Calculated properties

crystal	space group	system	observed	functional	remark	result
Ca$_2$N$_4$PbSi	No. 121	-	-	r2SCAN meta-GGA	-	formation energy -0.59 eV per atom
CuPt-ordered AsIn$_2$Sb	No. 160	-	-	r²SCAN+rVV10	-	bulk modulus 52 GPa
Ba4Zr3S10	I4/mmm	-	-	MPB, on r²SCAN+rVV10 with the gap of HSE06	the shortest wavelength that was tried	shortest wavelength at which a waveguide's dispersion is anomalous 1161 nm
Mn₅SiC	Cmcm, orthorhombic	-	Mn5SiC (Cmc21): density = 6.67 g/cm³ (X-ray density, X-ray diffraction)	r2SCAN meta-GGA	-	density 6.69 g/cm³; energy above competing phases 15 meV/atom; cohesive energy 4.24 eV/atom; states at Fermi level 0.56 per eV per atom
N$_4$Sc$_3$Ti	No. 65	-	-	r2SCAN meta-GGA	-	resistivity at 300 K of a square wire 8 nm wide in r2SCAN, with any correction for spin-orbit coupling 26.7 μΩ cm; Drude lifetime of the electrons at 300 K 14.94 fs; phonon-limited resistivity at 77 K by Ziman's formula in r2SCAN, with any correction for spin-orbit coupling 0.73 μΩ cm; plasma energy in r2SCAN 4.69 eV; rise of the phonon-limited resistivity with temperature at 300 K in r2SCAN, with any correction for spin-orbit coupling 0.494 % per K; ratio of the highest to the lowest resistivity by direction in r2SCAN, with any correction for spin-orbit coupling 1.18
MgTe$_3$Zn$_2$	No. 9	-	-	r2SCAN meta-GGA	-	net magnetic moment 0.00 μB per atom
AgSbTe	No. 12	-	-	Boltzmann equation in the hybrid HSE06	-	mean width of the phonons, as a share of their frequency, at 300 K by the Boltzmann equation in HSE06 13.90 %
zircon-type LuO$_4$V	-	temperature: 300	thermal conductivity = 8 W/(m K) (single crystal, along c, undoped, approximate literature average)	Boltzmann equation in the hybrid HSE06	-	mean lattice thermal conductivity at 300 K by the Boltzmann equation in HSE06 6.44 W/(m K); lattice thermal conductivity in its worst direction at 300 K by the Boltzmann equation in HSE06 5.97 W/(m K); ratio of the best direction's lattice thermal conductivity to the worst's at 300 K by the Boltzmann equation in HSE06 1.24; mean width of the phonons, as a share of their frequency, at 300 K by the Boltzmann equation in HSE06 2.27 %
Au$_5$Sr$_2$Zn$_5$(111) slab	No. 65	-	-	r2SCAN meta-GGA	-	surface energy 0.84 J/m²
Cu2MgIn2S5	C2221	-	-	HSE06 hybrid DFT	-	calculated least direct gap 1.57 eV
Mg$_3$SeTe$_2$	No. 36	-	-	r²SCAN with independent particles and HSE06's gap, at 589 nm	-	birefringence at 589 nm, if that lies below the direct gap 0.026; refractive index at 589 nm, if that lies below the direct gap 2.35
Se$_4$SnTa$_2$	No. 44	-	-	r²SCAN+rVV10	-	bulk modulus 52 GPa
Fe2CoAl	Immm	-	-	r2SCAN meta-GGA	-	formation energy -0.24 eV per atom
In$_2$Mg$_3$Se$_6$	No. 146	-	-	r²SCAN's bands fitted to HSE06's (with spin-orbit coupling)	-	band gap of the bands used, in HSE06 with spin-orbit coupling 1.96 eV
Ag$_2$CdGeS$_4$	No. 33	-	-	G0W0 from r²SCAN, with spin-orbit coupling where it matters, at 300 K	-	density-of-states mass of the electrons by G0W0 0.17 mₑ
CuPt-ordered AlAs$_2$Ga	No. 160	-	-	r2SCAN meta-GGA	-	net magnetic moment 0.00 μB per atom